perovskite KMgF3 in Pm-3m; GGA-PBE (remark: the highest of several); LO phonon at Γ: 519 cm⁻¹
tetragonal BiOI in No. 129; r²SCAN+D4 (remark: the highest of several in any direction); LO phonon at Γ: 496 cm⁻¹
Li$_{3}$NiCoMnO$_{6}$ in No. 5; r²SCAN+D4 (remark: the highest of several in any direction; with HSE06's ε∞); LO phonon at Γ: 709 cm⁻¹
TbPO$_{4}$ in No. 141; PBE+D3 (remark: the highest of several in any direction); LO phonon at Γ: 1149 cm⁻¹
ZnCr2O4 in Fd-3m; PBEsol+U, on the crystal relaxed again in that (remark: the highest of several); LO phonon at Γ: 689 cm⁻¹
PtSe$_{2}$ in No. 164; HSE06 hybrid DFT (remark: it relaxed far from the starting structure; the highest of several in any direction); LO phonon at Γ: 243 cm⁻¹
zircon-type ErPO$_{4}$; r2SCAN meta-GGA (remark: the highest of several in any direction); LO phonon at Γ: 1191 cm⁻¹
schafarzikite (FeSb$_{2}$O$_{4}$); HSE06 hybrid DFT (remark: the highest of several in any direction); LO phonon at Γ: 729 cm⁻¹
calcite-type FeBO$_{3}$; r²SCAN+D4 (remark: the highest of several in any direction; with HSE06's ε∞); LO phonon at Γ: 1393 cm⁻¹
Rb2ZrF6 in P-3m1; r²SCAN+rVV10 (remark: the highest of several in any direction); LO phonon at Γ: 589 cm⁻¹
rock-salt EuTe; BLYP (remark: the same as its TO mode, since it is a metal in this method); LO phonon at Γ: 92.2 cm⁻¹; vs experiment: EuTe (phase not stated): zone-centre LO phonon 145 cm⁻¹ (1.8 K, resonant Raman scattering)
orthorhombic Ta$_{3}$N$_{5}$; r²SCAN0 (remark: the highest of several in any direction); LO phonon at Γ: 1000 cm⁻¹
Cr$_{2}$O$_{3}$ in No. 167; revPBE (remark: the highest of several in any direction); LO phonon at Γ: 629 cm⁻¹
chalcopyrite CuInS2 in I-42d; r2SCAN meta-GGA (remark: the highest of several in any direction); LO phonon at Γ: 339 cm⁻¹
xenotime-type ScPO$_{4}$; RPBE (remark: the highest of several in any direction); LO phonon at Γ: 1130 cm⁻¹
pyrochlore Nd$_{2}$Zr$_{2}$O$_{7}$; RPBE (remark: the highest of several); LO phonon at Γ: 626 cm⁻¹